According to HSE06 with spin–orbit coupling, a ZnTe₀.₇₅S₀.₂₅/MgS heterostructure (substrate: ZnSe₀.₅₅Te₀.₄₅(001)) has a barrier height for electrons going from the first layer to the second layer of 0.277 eV, a barrier height for holes going from the first layer to the second layer of 2.23 eV, a theoretical bandgap of the first layer of 1.82 eV and a theoretical bandgap of the second layer of 4.32 eV.
According to r²SCAN+rVV10, Fm-3m TiN(100) on P21/c ZrO2(110) has a shortest interfacial contact distance of 2.01 Å and an interfacial dipole shift of 0.218 eV.
At the r²SCAN+rVV10 with HSE06 band edges level, CaHBr(001) on Sr₂Nb₂O₇(010) shows a barrier height for holes going from the film to the substrate of 0.542 eV and a barrier height for electrons going from the substrate to the film of 1.64 eV.
According to r²SCAN+rVV10 with HSE06 band edges, SiGe(110) covered by In(110), lattice match 2 (remark: this method failed a lab check: a barrier's change between two metals on one substrate) has an electron injection barrier of 0.831 eV and a hole injection barrier of 0.177 eV.
According to r²SCAN+rVV10 with HSE06 band edges, Ni(111) on CaO(001) (rock salt structure) has an electron injection barrier of 2.82 eV.
At the r²SCAN+rVV10 level, Pt(100) grown on HgI₂(001) (remark: this method failed a lab check: work of separation) shows a W_sep of 1.28 J/m².
According to r²SCAN+rVV10, SrO(100) grown on tetragonal ZrO₂(001) has a W_sep of 0.973 J/m², a shortest interfacial contact distance of 2.55 Å and an interfacial dipole shift of -2.11 eV.
According to HSE06 with spin–orbit coupling, In0.125Ga0.875As0.8125P0.1875/Al0.5625Ga0.4375As on GaAs(001) has a barrier height for electrons going from the first layer to the second layer of 0.375 eV, a barrier height for holes going from the first layer to the second layer of 0.279 eV, a theoretical bandgap of the first layer of 1.30 eV and a theoretical bandgap of the second layer of 1.96 eV.